When MgZnSSe (space group P3m1) is calculated with GGA-PBEsol, the bulk modulus K is 60 GPa. We ran PBE+D3(BJ) on TiS<sub>2</sub> (titanium(IV) sulfide) (space group P-3m1) and found that its formation energy is -1.41 eV per atom. In experiments on it, the formation enthalpy is -407.1 kJ/mol (A (low-temperature solid), 298 K). When a film with its surfaces parallel to the (111) planes of NiSi<sub>2</sub> (nickel disilicide) (~9 Å thick, outermost Si replaced by Pt) is calculated with GGA-PBEsol, the mean NN distance is 2.255 angstrom, the vertical distance between the top and bottom atoms is 8.255 angstrom and the substituent–host NN distance in the slab is 2.406 angstrom. When the (111) facet of Au (gold) (space group Fm-3m) (film 21.2 angstroms in thickness) is calculated with WC (remark: doubtful: it includes the strain energy of another functional's geometry), the E<sub>surf</sub> is 0.95 J m-2. Experimentally, Au (fcc, Fm-3m) has a mean surface energy of 1.4 J/m².